First-principles data

r²SCAN+rVV10 predicts that single Cu atom on suspended monolayer h-BN with a six-atom nanopore (one ring missing) (remark: not checked against measurements; the atom falls into the opening, which then holds it; leaving the opening costs more) has a cross-layer diffusion barrier starting at the landing site of 0.00 eV.

HSE06 predicts that chromium replacing aluminum (Cr_Al) in α-aluminum oxide in R-3c, no. 167 (charge 0, spin 3/2, about C3 symmetry, nucleus: Al with 6 O at 1.85 to 1.98 Å, 3.53 Å from the atom with the most spin, mean of 3 alike) has a ²⁷Al C_Q of 2.24 MHz, an asymmetry parameter of the electric-field-gradient (EFG) tensor of 0.82, a spin density integrated over the atom's Voronoi cell of 0.002 electrons, a N_s↑ − N_s↓ in the atom's PAW sphere of 0.001 electrons and a p-projected spin magnetization within the atom's PAW sphere of 0.001 electrons.

r²SCAN gives an O atom (bonded to 2 In, 1 Ga and 1 Zn; 2.75 Å from the defect) at an O vacancy holding two H (charge +2; as one H on metal and a hydroxyl; the missing O was bonded to 3 In; nearest metals In at 2.0 Å, In at 2.1 Å, In at 2.3 Å, Zn at 3.1 Å and In at 3.2 Å) in amorphous InGaZnO4 (remark: such values missed their lab check; a learned potential made the glass) a ¹⁷O quadrupole coupling C_Q (eQV_zz/h) of -2.12 MHz and an EFG tensor asymmetry of 0.47.

RPBE//rev-vdW-DF2 gives the reaction MoCp(CO)2(NO)* → Mo(CO)2(NO)* + (Cp)* on Mo(110) precovered with 11.4 H per nm² (surface cell area 1.75 nm²) (remark: DFT didn't follow the whole path; the clean surface's value is doubtful) a TS energy shift, covered minus clean surface, gas-referenced of 2.62 eV.